First-principles data

According to r2SCAN, Cr replacing Fe (Cr$_\text{Fe}$) (9-fold site) in Fe-Al compound Fe$_{3}$Al$_{4}$ (I4/mmm) (1 in 15) (remark: doubtful) has a density of states within about 0.4 eV of the Fermi level of 0.370 states/eV per atom, a spin polarisation near the Fermi level of 3.76 %, a net spin moment of the cell of 15.45 μB and a largest spin moment on one atom of 2.412 μB. At the PBEsol level, In$_{3}$AsS$_{2}$ (Immm) shows a density of states within about 0.4 eV of the Fermi level of 0.261 states/eV per atom.